First-principles data

| crystal | space group | system | theory | remark | result |
|---|---|---|---|---|---|
| Si-site Mn at the coherently matched interface of TiSi$_{2}$(001) (C54 structure) with SiO$_{2}$(0001) (α-quartz, O termination) | - | one solute in every 0.59 nm², 1:1 surface cells coincident, 0.1° twist, SiO$_{2}$ lattice strained by -2.9% and -3.4%, axes ordered from a (shortest) to c (longest) | DFT-r2SCAN | this method missed its lab check; an idealized interface, with no sites tried inside the SiO2; may depend strongly on the coverage; the host has moments that may be an artifact; the conductor would break within itself first; the fracture surfaces are metastable; the bare oxygen-rich face may have a lower form | Rice-Wang strengthening energy per solute atom (positive = strengthening, negative = embrittling), solute remaining on the TiSi$_{2}$ surface 0.19 eV; areal change in work of separation caused by the solute (negative if embrittling), solute on the TiSi$_{2}$ fracture surface 0.05 J m-2 |
| amorphous In-Zn oxide (In:Zn = 1:2) | - | metal with a share of the trapped electrons at an O vacancy (charge 0) | r2SCAN ΔSCF | not checked against measurements; a learned potential made the glass; some sites may ionize in a larger cell; some sites aren't minima in HSE06; some sites include a lasting rearrangement of the glass | In 3d binding energy minus its mean value in the defect-free film (averaged over 21 In sites) -0.20 eV; minimum In 3d core-level shift (CLS) across 21 In sites, referenced to the mean In binding energy in the defect-free film -0.64 eV; highest In 3d core-level shift among 21 In sites, relative to the mean In 3d binding energy of the defect-free film 0.26 eV; 1σ spread of the In 3d core-level binding-energy shift over 21 sites where that atom is In 0.27 eV; mean In 3d binding energy of the 6 sites bound to 3 O minus that of all In atoms in the defect-free film -0.08 eV; mean In 3d binding energy of the 10 sites bound to 4 O minus that of all In atoms in the defect-free film -0.18 eV |
| α-quartz O$_{2}$Si | - | phosphorus–gallium defect pair (PSi–GaSi), minimum-energy configuration at every charge state | DD-r2SCAN | the supercell may bias an open shell's anisotropy; not checked against measurements | minimum principal component of the elastic dipole tensor, charge state +1, Fermi level at the valence band maximum (positive for expansion) -5.8 eV; elastic dipole tensor, middle principal component, q = +1, E$_{F}$ at VBM, positive if the defect expands the lattice 0.7 eV; maximum eigenvalue of the elastic dipole tensor P$_{ij}$ for q = +1 and E$_{F}$ = E$_{VBM}$ (positive = expansive) 4.6 eV |
| cubic Dy$_{2}$O$_{3}$ | Ia$\bar{3}$ | vanadium dopant on a dysprosium site, at the 24d position, 6 × O at ⟨d⟩ = 2.28 Å | DD-RSH-CAM | this method missed its lab check | most positive stable charge 2 e; lower limit of the stable charge states -1 e |